Crystal, Case, Functional, Remark, Average effective coordination number (ECN) of hafnium atoms, Average bond length around hafnium [Å], ⟨q_Bader⟩ of Hf [e], Mean number of cations bound to N, Average bond length around nitrogen [Å], ⟨q_Bader⟩ of N [e]
free-standing (0001) film of 6 cation layers cut from hexagonal (P-3m1) La2O3, "indexed on a 3.9 × 3.9 × 6.1 Å cell, 2×2 cell, bare, doped with 1 Hf for La and 1 N for O per 53 Å² cell, dopants in the outermost cation layer", r2SCAN+rVV10, not checked against measurements; includes a lasting rearrangement of the host, 4.0, 1.966, 2.31, 4, 2.390, -1.74